Computed values

underdense amorphous InGaZnO₄ of density 5.53 g/cm³, O atom (bonded to 2 Ga and 1 Zn; to 1 Ga and 3 Zn without the defect; 1.74 Å from the defect) at an O vacancy (charge +2; the missing O was bonded to 1 In, 1 Ga and 1 Zn; nearest metals Ga at 2.0 Å, Zn at 2.1 Å, In at 2.3 Å, Ga at 2.6 Å and Ga at 3.3 Å) / HSE06 on r2SCAN geometries (remark: such values missed their lab check; a learned potential made the glass; includes a lasting rearrangement of the glass) / electric quadrupole coupling constant C_Q of the O-17 nucleus 5.50 MHz